Calculated properties

HISS run on V_O filled by one H in amorphous In-Al-O, In:Al = 2:1, site-averaged value (remark: a learned potential made the glass; not checked against measurements; leaves out levels buried in the valence band, so may be too shallow; some of its traps are shallow in r2SCAN, and may ionise in a larger cell) finished: filled KS defect level vs. CBM, q = -1 = -1.47 eV
HISS run on interstitial H in amorphous In-Sn-Zn oxide (In:Sn:Zn = 3:1:2), mean over sites (remark: a learned potential made the glass; not checked against measurements; leaves out levels buried in the valence band, so may be too shallow; some of its traps are shallow in r2SCAN, and may ionise in a larger cell) finished: filled Kohn–Sham defect state relative to the conduction-band bottom, charge -1, hydroxyl neighbouring two trapped electrons = -1.22 eV
HISS run on an O vacancy in amorphous In-Sn oxide (In:Sn = 1:1), mean over sites (remark: a learned potential made the glass; leaves out levels buried in the valence band, so may be too shallow; some of its traps are shallow in r2SCAN, and may ionise in a larger cell) finished: filled KS defect level vs. CBM, q = 0 = -1.48 eV
DFT-HSE06 run on V_O in amorphous Ga-Sn-O (Ga:Sn = 1:1 at. ratio), site-averaged value (remark: a learned potential made the glass; probably too shallow; leaves out levels buried in the valence band, so may be too shallow; some of its traps are shallow in r2SCAN, and may ionise in a larger cell) finished: filled KS defect level vs. CBM, q = 0 = -1.69 eV
HISS run on V_O filled by one H in amorphous In-Nb-O, In:Nb = 5:1, site-averaged value (remark: a learned potential made the glass; not checked against measurements; leaves out levels buried in the valence band, so may be too shallow; some of its traps are shallow in r2SCAN, and may ionise in a larger cell) finished: filled KS defect level vs. CBM, q = -1 = -1.27 eV
DD-PBE0 run on H interstitial in 3:1:2 (In:Si:Zn) amorphous In-Si-Zn oxide, site-averaged value (remark: a learned potential made the glass; not checked against measurements; leaves out levels buried in the valence band, so may be too shallow; some of its traps are shallow in r2SCAN, and may ionise in a larger cell) finished: filled Kohn–Sham defect state relative to the conduction-band bottom, charge -1, hydroxyl neighbouring two trapped electrons = -1.80 eV